formula & case & theory & remark & result \\
\hline
SiClI3 adsorbed on Si-terminated IrSi(011) (axes b < a < c) & - & rev-vdW-DF2 & some starts fell apart, so it may be short-lived & shortest adsorbate-to-substrate I–Si bond distance 3.02 Å; shortest adsorbate-to-substrate I–Ir bond distance 2.92 Å; chlorine–silicon bond length in the adsorbate 2.06 Å; maximum Si-I bond length within the adsorbate 2.54 Å \\
SiHI2 adsorbed on Si-terminated tetragonal MoSi2(112) precovered with 12.1 O per nm² & 1.24 nm² cell & rev-vdW-DF2 & the surface itself rearranges; the layer has a lower arrangement that the search missed; may include a further rebuilding of the surface & shortest adsorbate-to-substrate I–Si bond distance 2.97 Å; shortest silicon-silicon bond from adsorbate to surface 2.41 Å; maximum I-Si bond length within the adsorbate 2.51 Å; silicon–hydrogen bond length in the adsorbate 1.50 Å \\